{"formula": "AlIn4GaTe3Se3", "case": "sheet", "xc": "revPBE", "remark": "doubtful: it includes the strain energy of another functional's geometry", "enthalpy of mixing from the two-dimensional end members In5GaTe3Se3 and Al5GaTe3Se3 of the same structure type [meV atom⁻¹]": 0.661}